Simulation summary

Crystal & Symmetry & System & Functional & Remark & Result \\
\hline
VTe$_3$ & Cmcm & - & r2SCAN+D3(BJ) & - & lattice parameter a 3.532 angstrom; cell parameter along the b axis 13.19 angstrom; c-axis length 8.445 angstrom; ρ 7.322 g/cm^3; avg. NN distance r$_{NN}$ 2.729 angstrom; min. V–1NN distance 2.682 angstrom \\
Ag$_4$CuAl$_3$ & P2/m & - & DFT (r2SCAN) & - & calculated band gap E$_g$ 0.00 eV \\
Ga2Se2S & R3m & - & r2SCAN+rVV10 & - & minimum optical phonon frequency ω$_{min}$ at the Γ point (imaginary modes negative) 39.97 1/cm \\
SrPdAs2O6 & R3m & - & MACE-MPA-0 (machine-learned potential) & without LO-TO splitting & highest-frequency Γ mode without LO–TO splitting 726 1/cm \\
Nb$_3$Mo$_2$Al & P4/mmm & - & DFT (LDA) & - & density of states within about 0.2 eV of the Fermi energy 0.617 states/eV per atom \\
V$_3$C$_2$ & Cmcm & - & rev-vdW-DF2 & - & density of states within about 0.2 eV of the Fermi energy 0.486 states/eV per atom \\
TiMoRu$_2$ & P4/mmm & +1.6% biaxial strain in (100), no Poisson relaxation & DFT (r2SCAN) & - & avg. NN distance r$_{NN}$ 2.665 angstrom; min. Ti–1NN distance 2.631 angstrom; distance from titanium to the furthest atom in its first coordination sphere 2.631 angstrom \\
Zr$_3$Ni$_4$Ge$_4$ & Immm & - & SevenNet-l3i5 (machine-learned potential) & - & K$_0$ 157 GPa \\
FeNb2S6 & Cm & +1.6% uniaxial strain along [010] & rVV10 & - & strain energy 1.916 meV/atom; uniaxial stress σ (positive in tension) 2.024 GPa \\
Cd$_2$Hg$_2$SSe$_3$ & P3m1 & - & Stillinger-Weber (force field) & - & VRH shear modulus G 26.15 GPa; Hill Young's modulus E$_H$ 67.70 GPa; c$_{11}$ 91.70 GPa; c$_{12}$ 37.63 GPa; c$_{13}$ 34.74 GPa; c$_{33}$ 96.90 GPa \\
TaV$_3$Ge$_8$ & Immm & - & PET-OMat-S (machine-learned potential) & - & volume 15.3 Å³ per atom \\
Pb$_3$AsClBr$_2$ & P4/mmm & - & TM & - & formation energy per atom -0.66 eV/atom \\
La3Cu & Pnma & - & BEEF-vdW & doubtful: it includes the strain energy of another functional's geometry & formation energy per atom -0.08 eV/atom \\
tantalum disulfide (TaS$_2$) & R-3m & under an applied pressure of 0.5 GPa & rev-vdW-DF2 & - & density of states within about 0.2 eV of the Fermi energy 0.498 states/eV per atom \\
Sc$_5$HfLi$_4$ & P4/mmm & in the unit cell of Sc$_5$HfCu$_4$ & MGGAC & - & density of states within about 0.2 eV of the Fermi energy 1.120 states/eV per atom \\
InGa$_6$As$_6$Sb & R3m & under an applied pressure of 4 GPa & DFT (PBEsol) & - & volume 23.0 Å³ per atom \\
VSn3S4Te4 & P3m1 & - & DFT (PBEsol) & - & density of states within about 0.4 eV of the Fermi energy 0.457 states/eV per atom; spin polarisation near the Fermi level 28.92 %; largest single-site spin moment (m$_{max}$) 1.273 Bohr magnetons \\
Ga$_4$NAs$_2$P & R3m & under an applied pressure of 5 GPa & mBEEF & - & volume 18.3 Å³ per atom \\
cesium hexafluoroosmate(V) (CsOsF$_6$) & R-3m & - & hybrid DFT (HSE06) & - & volume 19.5 Å³ per atom \\
UNiP2 & P4/nmm & - & PBEsol+SOC & - & density of states within about 0.2 eV of the Fermi energy 1.362 states/eV per atom; largest single-site spin moment (m$_{max}$) 0.924 Bohr magnetons; magnitude of the largest atomic orbital magnetic moment 1.212 Bohr magnetons \\
Nb$_7$Ni & I4/mmm & - & DFT (r2SCAN) & - & volume 17.1 Å³ per atom \\
orthorhombic Ti$_3$Sn & - & -4.5% biaxial strain in (001), no Poisson relaxation & hybrid DFT (HSE06) & - & density of states within about 0.2 eV of the Fermi energy 0.555 states/eV per atom; strain energy 79.55 meV/atom; average in-plane normal stress (+ tensile, − compressive) -17.98 GPa \\
KLiAgF$_6$ & P-31c & - & PET-MAD-S 1.6 (machine-learned potential) & - & formation energy per atom -1.97 eV/atom \\
CsKPH5 & Cm & - & hybrid DFT (HSE06) & doubtful & electron band mass 0.86 mₑ \\
Ru4Pd5 & I4/mmm & - & hybrid DFT (HSE06) & - & calculated band gap E$_g$ 0.00 eV \\
Ti$_2$WGe$_2$ & P4/mbm & - & DFT (r2SCAN) & - & formation energy per atom -0.52 eV/atom \\
monoclinic aluminum niobate & - & shear strain of +1.5% between the [100] and [010] directions & PET-MAD-S 1.6 (machine-learned potential) & - & strain energy 0.540 meV/atom; stress in shear 0.961 GPa \\
Ta6GaSi & P-6m2 & - & DFT (LDA) & - & formation energy per atom -0.07 eV/atom \\
CoNiPt$_2$ & Pmm2 & - & WC & - & magnetization M 0.82 Bohr magnetons per atom \\
YZn$_2$In & Cmcm & - & PET-OMAD-S (machine-learned potential) & - & minimum optical phonon frequency ω$_{min}$ at the Γ point (imaginary modes negative) 81.32 1/cm \\
anti-CdI2-type Ti2O & P-3m1 & - & DFT (LDA) & - & density of states within about 0.2 eV of the Fermi energy 0.358 states/eV per atom; mean carrier speed at the Fermi energy 3.834 10⁵ m/s \\
barium stannate (BaSnO$_3$) & P2$_1$/m & - & DFT (PBEsol) & doubtful & m$_h$* (harmonic average over directions) 3.802 mₑ \\